DFT results

Gd3Pt8Sn3 (Pnnm) / PBE+U / total magnetic moment per atom: 1.54 μB per atom
CoNiCu2 (P4mm), -3.6% biaxial strain in the (001) plane / DFT-LDA / total magnetic moment per atom: 0.44 μB per atom
Co4Al3Si (R3), +1.6% biaxial strain in the (0001) plane, other dimensions held / GGA-PBE / total magnetic moment per atom: 0.23 μB per atom
orthorhombic GdLaCu2Ge4 (gadolinium lanthanum copper germanide) (Immm, No. 71) / PBE+U / total magnetic moment per atom: 0.00 μB per atom